DFT results

* metacinnabar (mercuric sulfide), rhenium on the mercury site (ReHg), 1/16 substitution: DFT-LDA (remark: doubtful: it includes the strain energy of another functional's geometry) ΔE$_{sub}$ 2.27 eV
* W$_{4}$Ni$_{3}$ (P1, No. 1), titanium on the tungsten site (TiW) (site 2 of 4), 1/16 substitution: GGA-PBEsol ΔE$_{sub}$ -0.65 eV
* chalcopyrite copper indium telluride, hafnium on the indium site (HfIn), 1/8 substitution: HSE06 hybrid DFT ΔE$_{sub}$ 0.51 eV
* W3Rh5 (Amm2), Re substituting for W (site 1 of 3), 1 in 12: SevenNet-0 (machine-learned potential) ΔE$_{sub}$ 0.34 eV
* ZrNb$_{3}$N$_{4}$ (P$\bar{6}$m2, No. 187), fluorine on the nitrogen site (FN) (next to 6 Nb), 1/16 substitution: r2SCAN meta-GGA ΔE$_{sub}$ 1.54 eV
* BaAg$_{2}$BiP (P4/nmm, No. 129), gold on the silver site (AuAg) (4-fold site), 1/16 substitution: r2SCAN meta-GGA ΔE$_{sub}$ 0.03 eV
* Ru$_{2}$Ni$_{5}$Ge$_{2}$Si$_{2}$ (P3m1, No. 156), copper on the nickel site (CuNi) (next to 1 Ge, 3 Ni, 6 Ru and 4 Si), 1/15 substitution: HSE06 hybrid DFT (remark: doubtful) ΔE$_{sub}$ 0.68 eV
* TiSn$_{2}$PtS$_{8}$ (P$\bar{3}$m1, No. 164), bismuth on the tin site (BiSn), 1/6 substitution: r²SCAN+D3(BJ) ΔE$_{sub}$ 1.66 eV
* HfIr$_{2}$Zn (Fm$\bar{3}$m, No. 225), lithium on the zinc site (LiZn), 1/8 substitution: GGA-PBEsol ΔE$_{sub}$ 0.17 eV
* PdNiGe (P4/nmm, No. 129), gallium on the nickel site (GaNi), 1/8 substitution: GGA-PBEsol ΔE$_{sub}$ 1.93 eV
* LaRhNiP$_{2}$ (Cmme, No. 67), cobalt on the nickel site (CoNi), 1/6 substitution: r2SCAN meta-GGA ΔE$_{sub}$ 0.07 eV
* BiInSb$_{6}$Te$_{12}$ (P1, No. 1), tin on the antimony site (SnSb) (site 4 of 6), 1/12 substitution: r²SCAN+D3(BJ) ΔE$_{sub}$ -0.16 eV
* ZrIBr$_{2}$ (Amm2, No. 38), selenium on the iodine site (SeI), 1/8 substitution: r²SCAN+D3(BJ)-ATM ΔE$_{sub}$ -0.19 eV
* Zr$_{5}$AlSb$_{3}$ (P6$_{3}$/mcm, No. 193), tin on the aluminum site (SnAl), 1/4 substitution: r²SCAN+SOC (remark: doubtful: it includes the strain energy of another functional's geometry) ΔE$_{sub}$ 0.27 eV
* hexagonal GaTe (P63/mmc), Pb substituting for Te, 1 in 16: PET-OMat-S+D3(BJ) (machine-learned potential) ΔE$_{sub}$ 1.95 eV
* Ta4ZnGaC2 (P-6m2), Cd substituting for Ga, 1 in 4: GGA-PBEsol ΔE$_{sub}$ 0.88 eV